DFT results

Measurements on CuAlTe2 (I-42d) find a band gap of 2.06 eV. At the r²SCAN level, CuAlTe2 in I-42d shows a calculated widest DOS gap near the Fermi level EF of 1.664 eV and a calculated E_LUMO − E_HOMO of 1.664 eV. At the r²SCAN level, the (100) face of La3Zn2Ga in Cmmm (10.5 Å film) shows a work function φ of 2.90 eV.